DFT results

Within r²SCAN with a full core hole, an O atom (neighbours Ga at 1.85 Å (which has 4 O), Zn at 1.94 Å (4 O), Zn at 1.99 Å (5 O)) in amorphous multicomponent oxide with In, Ga and Zn cations in a mole ratio of 5:1:6 (defect-free, quenched sample 2, 1 eV broadening, energy scale calibrated to ZnO's measured peak) (remark: not checked against measurements; a learned potential made the glass) is found to have a peak cross-section of the O K-edge absorption (1st of 2 peaks) of 1.46 Mb and a peak cross-section of the O K-edge absorption (2nd of 2 peaks) of 0.73 Mb. monoclinic HfO₂ (P21/c) alloyed with Lu and Nb at 3.12% and 3.12% of the metal sites, respectively (stress-free, one quasi-random Hf30LuNbO64 cell) was studied in LDA (remark: not checked against measurements), where its calculated band gap (counting any defect levels) equals 3.04 eV. gas-phase HfCl₂ fragmenting into HfCl and atomic chlorine was studied in r²SCAN-D4//ωB97X-D3(BJ) (remark: not checked against measurements), where its bond dissociation energy at 0 K equals 5.40 eV. Within r²SCAN on r²SCAN+rVV10 geometries, the reaction Si-O + H2O → Si-OH + H-O of one molecule with one Si-O bond in SiO₂ (amorphous) (at one 1.63 Å bond picked as typical, with the attacked Si bonded to 4 O, and the leaving O to 2 Si at an angle of 126° to the bond) (remark: not checked against measurements; a learned potential made the glass) is found to have an energy of the molecule beside the bond before it reacts (relative to the free gas and the empty glass) of -0.29 eV. Within ωB97X-D3(BJ), the gas-phase oxidative addition CoCp(CO) + CH4 → CoH(CH3)Cp(CO) (remark: a species has a lower, rearranged form; a species is a high-lying singlet, not what would really form) is found to have a Hirshfeld charge on the Co in the product of 0.05 e. O interstitial in 2:3:1 (In:Ga:Zn) amorphous In-Ga-Zn oxide (at a site where it rests at charge 0 as a peroxide ion, with O bonded to Ga at 2.06 Å, Ga at 2.24 Å, In at 2.28 Å, and O bonded to In at 2.19 Å, In at 2.45 Å) was studied in r²SCAN (remark: a learned potential made the glass; not checked against measurements, and a related check on crystals missed; a single hole may be bound too weakly; one site in one model), where its effective correlation energy U equals -0.44 eV. As on C's site next to interstitial C in C in Fd-3m (charge -1, atom: As with 5 C at 1.79 to 1.99 Å, part of the defect) was studied in PBEsol ΔSCF on r²SCAN geometries (remark: such values missed their lab check), where its core-level As 3d binding-energy shift (relative to As on C's site at charge +1) equals -3.08 eV. Within HSE06, an O atom (bonded to 2 Si at 1.62 to 1.63 Å with an angle of 131°; 5.9 Å into the amorphous SiO2 from the interface) in a stack of SiO2 on Si(110) (remark: one small model of the interface) is found to have an intrinsic-atomic-orbital (IAO) charge of O (ground state) of -0.92 e. rhombohedral boron carbide in R-3m was studied in RPBE//rev-vdW-DF2 (remark: not checked against measurements), where its harmonic enthalpy of formation at 298 K equals -0.033 eV/atom. Within r²SCAN-D4//ωB97X-D3(BJ), the gas-phase reaction CoCp(CO)2 + Si(OH)(NH2)3 → Co(OSi(NH2)3)(CO)2 + CpH (second reactant: a molecular model of a silanol on nitride; surface modeled: silicon nitride) (remark: not checked against measurements; the saddle lies below the separated products; another of the model's groups binds in the highest saddle, which may lie too low) is found to have an activation enthalpy at 298 K (from separated reactants, triplet path) of 107.5 kJ/mol. Within CCSD(T)//ωB97X-D3(BJ), the reaction AlH(CH₃)₂(g) + SiH₄(g) → Al(SiH₃)(CH₃)₂(g) + H₂(g) (remark: not checked against measurements) is found to have a reaction enthalpy at 298 K of 10.8 kJ/mol. the gas-phase dissociative electron attachment e⁻ + TaF4(NHMe) → TaF4 + NHMe⁻ was studied in ωB97M-V//ωB97X-D3(BJ) (remark: not checked against measurements), where its thermochemical threshold energy at 0 K equals 3.60 eV. Within r²SCAN-D4//ωB97X-D3(BJ), gaseous Ge(CF3) (name: (trifluoromethyl)germanium) (remark: not checked against measurements) is found to have a vertical ionization energy of 8.41 eV, an adiabatic ionization energy (the cation is rearranged) of 7.36 eV, a vertical electron affinity of 1.77 eV, an adiabatic electron affinity of 1.91 eV and an anion vertical detachment energy of 1.98 eV. a 2-atom Al cluster on bare monoclinic HfO2(-111) (lowest heaped or upright form) was studied in r²SCAN+rVV10 (remark: the heaped form may be barely stable, or a saddle), where its shortest Al-Al distance within the cluster equals 2.70 Å, its shortest distance to a surface O atom equals 1.90 Å, its net Bader charge on the cluster equals 0.76 e, its net Hirshfeld spin moment on the cluster equals 0.0 μB and its adhesion energy against the free cluster frozen in this shape (positive if bound) equals 2.53 eV. Within rev-vdW-DF2, substrate-free 1L black phosphorus (phosphorene) with one adsorbed Cu atom (remark: not checked against measurements) is found to have a binding energy of the free neutral atom to the sheet (positive if bound) of 2.29 eV. SrGa2 in P6/mmm (r2SCAN structure) was studied in r²SCAN, where its mean Fermi velocity equals 6.55 ×10⁵ m/s. gas-phase BF₂Br fragmenting into BFBr and atomic fluorine was studied in PBE0-D3(BJ)//ωB97X-D3(BJ) (remark: not checked against measurements), where its bond dissociation energy at 0 K equals 6.99 eV. amorphous Ta₄₈Al₁₂C₄₀ (a-Ta₄₈Al₁₂C₄₀) (melt-quenched) was studied in PBEsol (remark: some light atoms bonded to each other; one sample is partly crystalline; a learned potential made the glass), where its typical distance from Al to the nearest Al equals 2.70 Å, its typical distance from Al to the nearest C equals 2.08 Å, its typical distance from Al to the nearest Ta equals 2.72 Å, its typical distance from C to the nearest C equals 2.86 Å, its typical distance from C to the nearest Ta equals 2.12 Å and its typical distance from Ta to the nearest Ta equals 2.87 Å. a cluster of 6 iridium atoms on a bare (10-10)-oriented wurtzite ZnO substrate was studied in r²SCAN+rVV10 (remark: this method missed its lab check; reactions weren't searched for, so a lower one may exist), where its energy of a form that breaks surface bonds, relative to the lowest intact form equals -1.59 eV. the gas-phase dissociative electron attachment e⁻ + MoOCl(OtBu) → MoCl(OtBu)⁻ + O was studied in r²SCAN-D4//ωB97X-D3(BJ) (remark: not checked against measurements), where its thermochemical threshold energy at 0 K equals 5.42 eV. Within B2GP-PLYP-D3(BJ)//ωB97X-D3(BJ), electron-impact dissociative attachment of NiCl(NH₂) gas forming Ni(NH₂) and Cl⁻ (remark: not checked against measurements; spin-contaminated; an electronic state is unsure) is found to have a thermochemical threshold energy at 0 K of 1.15 eV. Within rev-vdW-DF2, CHCN on the Ni/Si-terminated NiSi(010) surface (b < a < c setting) (remark: this method missed its lab check) is found to have a formation energy (against CH4(g), NH3(g) and H2(g)) of 3.12 eV. The etch step H(g) → H (on the site's own Si), with the surface's Ge-Si parted (the first reaction of H• near the Si-Ge dimer bond of (*Ge)2(*GeF)SiF) on Si₀.₅Ge₀.₅(100)-(2×1), with one F on each dimer atom (at a site where one Si atom starts bonded to F at 1.59, Ge at 2.38, Ge at 2.39, Ge at 2.46 Å, 1.22 nm² cell) was studied in RPBE//r²SCAN+rVV10 (remark: not checked against measurements; its electronic state is in doubt; one random arrangement of the alloy), where its reaction energy (from the separated reactants to the product) equals -1.26 eV. single Li atom on S-deficient freestanding monolayer 1T-ZrS₂, with a closest pair of S atoms removed from the top and bottom surfaces (where it lands) was studied in r²SCAN+rVV10 (remark: this method missed its lab check), where its distance from the sheet's mid-plane equals 2.69 Å.